Calculated properties

Compound	Symmetry	Method	Result
HfTiNb	C2/m	r²SCAN	imaginary dielectric function ε2 (interband only) at 0.5 eV 108; imaginary dielectric function ε2 (interband only) at 0.75 eV 73; imaginary dielectric function ε2 (interband only) at 1 eV 51; imaginary dielectric function ε2 (interband only) at 1.25 eV 35; imaginary dielectric function ε2 (interband only) at 1.5 eV 26; imaginary dielectric function ε2 (interband only) at 2 eV 18
tetragonal V4FeGe3	I4/mcm, #140	r²SCAN	formation energy per atom -0.35 eV atom⁻¹
hexagonal PuAlSiH	P-6m2, #187	r²SCAN	imaginary dielectric function ε2 (interband only) at 0.5 eV 29; imaginary dielectric function ε2 (interband only) at 0.75 eV 24; imaginary dielectric function ε2 (interband only) at 1 eV 27; imaginary dielectric function ε2 (interband only) at 1.25 eV 23; imaginary dielectric function ε2 (interband only) at 1.5 eV 19; imaginary dielectric function ε2 (interband only) at 2 eV 15
PtAl3	P21/m	r²SCAN	number of electrons in occupied 5d states per Pt atom 9.0; DOS-weighted average of E − EF over occupied Pt 5d states -4.90 eV; number of electrons in occupied 3p states per Al atom 2.1; DOS-weighted average of E − EF over occupied Al 3p states -4.24 eV